MACE-MPA-0 (machine-learned potential) predicts that the Ti2Mo2CN3 (100) surface (Imm2) (thickness t = 4.3 Å) has a surface energy of 2.3 J m⁻². PET-OMat-S (machine-learned potential) predicts that the Y2CoAgBi2 (11-20) surface (R3m) (thickness t = 9.3 Å) has a surface energy of 0.8 J m⁻². WC predicts that the (010) surface of GeSiO4 (Cmmm) (6.1 Å film) (remark: doubtful: it includes the strain energy of another functional's geometry) has a surface energy of 0.9 J m⁻². DFT-PBEsol gives the (110) surface of Ta3Mo3N4 (P4mm) (8.5 Å film) a surface energy of 2.3 J m⁻². DFT (LDA) gives the (010) surface of Zn4S3Se (Cm) (9.8 Å film) (remark: doubtful: it includes the strain energy of another functional's geometry) a surface energy of 0.7 J m⁻². PBE+D3 predicts that the (110) surface of KRbAu2 (Fm-3m) (11.6 Å film) has a surface energy of 0.4 J m⁻². DFT-PBE gives the CdTaVO6 (010) surface (Cm) (thickness t = 7.4 Å) (remark: doubtful: it includes the strain energy of another functional's geometry) a surface energy of 0.7 J m⁻². Measurements on Ag (Fm-3m) find a mean surface energy of 1.14 J/m² (crystal-vapor). SCC-DFTB (tight binding) predicts that the Ag (0001) surface (R-3m) (thickness t = 4.7 Å) has a surface energy of 1.0 J m⁻². DFT (LDA) predicts that the MnP-type PdGe (001) surface (thickness t = 12.7 Å) (remark: doubtful: it includes the strain energy of another functional's geometry) has a surface energy of 1.6 J m⁻². SevenNet-0 (machine-learned potential) predicts that the CoPdSi2 (100) surface (P21) (thickness t = 13.8 Å) has a surface energy of 0.7 J m⁻². revPBE+D3(BJ) gives the K3P (0001) surface (P63/mmc) (thickness t = 5.1 Å) (remark: doubtful: it includes the strain energy of another functional's geometry) a surface energy of 0.3 J m⁻². PBE+D3(BJ) gives the SnSi4C3Ge2 (11-20) surface (P3m1) (thickness t = 6.9 Å) (remark: doubtful: it includes the strain energy of another functional's geometry) a surface energy of 0.9 J m⁻².